First-principles data

Formula, Space group, Case, Functional, Bader charge [e], Shortest Pb-Se distance [Å]
PbSe, Fm-3m, "(110) surface, 17.5 Å slab, with a stepped cut in a cell of 6.18 × 8.74 Å, for the Pb atom 0.13 Å below the outermost atom", r²SCAN, 0.90, 2.841